Simulation summary

We ran DFT (r2SCAN) on lithium substituting for boron (Li_B) in chalcopyrite CuBSe2 (1/10 substitution) and found that its calculated widest gap in the density of states around EF is 1.911 eV and its calculated highest occupied to lowest unoccupied eigenvalue gap is 0.000 eV.
We ran AM05 on fluorine substituting for oxygen (F_O) (site 11 of 14) in lanthanum disilicate (P1) (1/28 substitution) (remark: doubtful) and found that its net magnetic moment of the simulation cell (spin only) is 0.334 Bohr magnetons and its largest single-site spin moment (m_max) is 0.100 Bohr magnetons.
We ran HISS on Fe substituting for Pt (13-fold site) in Pt2PdGe (Fmmm) (1 in 16) and found that its DOS near EF (about ±0.4 eV) is 0.236 states/eV per atom, its spin polarization near the Fermi level is -10.86 %, its net magnetic moment of the simulation cell (spin only) is 3.424 Bohr magnetons and its largest single-site spin moment (m_max) is 3.510 Bohr magnetons.
We ran DFT (LDA) on selenium substituting for phosphorus (Se_P) in Sc2PAs (R-3m) (1/13 substitution) (remark: doubtful: it includes the strain energy of another functional's geometry) and found that its energy of substitution is -1.0 eV.
When a (110) slab of Zn2Ba3Ge4 (thickness t ≈ 8 Å (ordered-cell indices)) is calculated with AM05, the DOS near EF (about ±0.2 eV) is 0.550 states/eV per atom.
When a 2D sheet of silicon monotelluride (Cmc2_1) (2-layer-thick film) is calculated with HISS+SOC, the IP is 5.1 eV.
When carbon substituting for nitrogen (C_N) in K2N2F (P-1) (1/14 substitution) is calculated with DFT (r2SCAN), the DOS near EF (about ±0.4 eV) is 0.352 states/eV per atom.
We ran HSE12s on a 2D sheet of InSiS3 (P-31m) (layer number N = 1) and found that its IP is 7.0 eV.
When the (10-10) face of W6Ta (R-3) (3.4 Å thick film) is calculated with DFT (r2SCAN), the specific surface energy is 3.6 J/m2.
When Bi6AuPd3Sb2 (R-3) is calculated with DFT (r2SCAN), the DOS near EF (about ±0.4 eV) is 0.418 states/eV per atom.
We ran DFT (LDA) on Ti8Si2CN3 (Cm) and found that its DOS near EF (about ±0.4 eV) is 0.478 states/eV per atom and its energy relative to the composition-weighted average of Ti4SiN2 and Ti4SiC2 in their Cmcm forms is -6.797 meV per atom.
When the (010) surface of AuAg4In (Cmmm) (12.5 Å film) is calculated with DFT (LDA) (remark: doubtful), the work function φ is 4.4 eV.